Calculations on a neutral Cu vacancy (next to 11 Cu and 1 Sb) in Cu8Sb (space group I4/mmm, #139) (supercell size: 27 atoms) with r2SCAN yield an average DOS within approximately ±0.4 eV of the Fermi level of 0.304 states/eV per atom.